Si dangling bond with two Si back bonds and one O back bond near the Si(001)/Al2O3 interface after H addition, 0.6 Å into the Si from interface 2, the lower (001) face of Si against Al2O3 | r²SCAN (remark: one site in one model; a lower structure may be missing; the same calculation in HSE06 missed its lab check) | binding energy E_b (> 0 if bound) with respect to the H interstitial 7.9 Å deep in Si, for E_F at the Si VBM 2.27 eV | binding energy relative to interstitial H at a depth of 7.9 Å in the Si (positive if bound) with the Fermi level at Si midgap 2.55 eV | BE vs. interstitial H at depth 7.9 Å in Si (E_F at Si CB edge, positive = bound) 2.14 eV